r2SCAN+rVV10 run on unsupported 6-cation-layer (001) slab cleaved from ferroelectric o-HfO2 (Pca21), polar axis c, 1×2 cell, with 2 × (OH⁻ added on the positive face and H⁺ added on the negative face), doped with 1 La for Hf and 1 interstitial H per 52 Å² cell, dopants in the outermost cation layer at the polarization's positive face (remark: not checked against measurements; includes a lasting rearrangement of the host) finished: solution energy relative to hexagonal La2O3, H2O and monoclinic HfO2 = -1.992 eV per La
r2SCAN+rVV10 run on free-standing (101) slab of tetragonal (P42/nmc) Hf0.5Zr0.5O2 with 6 cation layers, indexed on a 3.6 × 3.6 × 5.2 Å cell, Hf and Zr in alternate planes, bare, doped with 2 La for Hf and 1 O vacancy per 45 Å² cell, dopants in the second cation layer (remark: not checked against measurements; the doped film is only metastable) finished: energy of solution of lanthanum from hexagonal La2O3, forming monoclinic HfO2 = -0.381 eV per La, change in the vacuum level difference across the slab relative to the undoped slab (surface closer to the dopants minus surface farther away) = -1.30 eV